* copper (space group No. 225), pair of boron and nitrogen interstitials, periodic simulation cell of 108 sites: PBEsol on rescaled r2SCAN geometries (remark: not checked against measurements; the lone B has another site of nearly the same energy; only an order of magnitude, with no vibrational entropy) log10 of the equilibrium pairing constant (the pairs' concentration over the product of the lone atoms', all per host atom, in dilute solution at 100 °C) 4.9, log10 of the equilibrium pairing constant (the pairs' concentration over the product of the lone atoms', all per host atom, in dilute solution at 400 °C) 3.3
* copper dialuminide (space group No. 140), Ti_Al + O_i defect complex, theta-phase crystal structure, 96 atomic sites per supercell: PBEsol on rescaled r2SCAN geometries (remark: not checked against measurements; the interaction reaches far, so further shells and periodic images may matter; only an order of magnitude, with no vibrational entropy) log10 of the equilibrium pairing constant (the pairs' concentration over the product of the lone atoms', all per host atom, in dilute solution at 100 °C) 1.6, log10 of the equilibrium pairing constant (the pairs' concentration over the product of the lone atoms', all per host atom, in dilute solution at 400 °C) 1.4
* Ir (space group Fm-3m), H-O pair (interstitial H and O off-centre on a vacant Ir site), 108-site supercell: r2SCAN (remark: not checked against measurements; may include binding to the vacancy beside O; only an order of magnitude, with no vibrational entropy) log10 of the equilibrium pairing constant (the pairs' concentration over the product of the lone atoms', all per host atom, in dilute solution at 100 °C) 13.8, log10 of the equilibrium pairing constant (the pairs' concentration over the product of the lone atoms', all per host atom, in dilute solution at 400 °C) 7.9
* silver (space group No. 225), In-Pd complex formed by replacing two Ag atoms with one In and one Pd, periodic simulation cell of 108 sites: r2SCAN (remark: not checked against measurements; only an order of magnitude, with no vibrational entropy) log10 of the equilibrium pairing constant (the pairs' concentration over the product of the lone atoms', all per host atom, in dilute solution at 100 °C) 2.6, log10 of the equilibrium pairing constant (the pairs' concentration over the product of the lone atoms', all per host atom, in dilute solution at 400 °C) 1.9
* aluminum (space group No. 225), Cu_Al + H_i defect complex, periodic simulation cell of 108 sites: r2SCAN (remark: not checked against measurements; only an order of magnitude, with no vibrational entropy) log10 of the equilibrium pairing constant (the pairs' concentration over the product of the lone atoms', all per host atom, in dilute solution at 100 °C) 1.9, log10 of the equilibrium pairing constant (the pairs' concentration over the product of the lone atoms', all per host atom, in dilute solution at 400 °C) 1.7
* nickel monoaluminide (space group No. 221), titanium–carbon pair, where titanium replaces aluminum and carbon is displaced from the center of a vacant nickel site,, CsCl structure, 108-atom host supercell: r2SCAN (remark: not checked against measurements; the lone C has another site of nearly the same energy; may include binding to the vacancy beside C; only an order of magnitude, with no vibrational entropy) log10 of the equilibrium pairing constant (the pairs' concentration over the product of the lone atoms', all per host atom, in dilute solution at 100 °C) 13.0, log10 of the equilibrium pairing constant (the pairs' concentration over the product of the lone atoms', all per host atom, in dilute solution at 400 °C) 7.6
* molybdenum (space group No. 229), Al_Mo + O_i defect complex, periodic simulation cell of 108 sites: PBEsol on rescaled r2SCAN geometries (remark: not checked against measurements; the interaction reaches far, so further shells and periodic images may matter; only an order of magnitude, with no vibrational entropy) log10 of the equilibrium pairing constant (the pairs' concentration over the product of the lone atoms', all per host atom, in dilute solution at 100 °C) 14.0, log10 of the equilibrium pairing constant (the pairs' concentration over the product of the lone atoms', all per host atom, in dilute solution at 400 °C) 7.9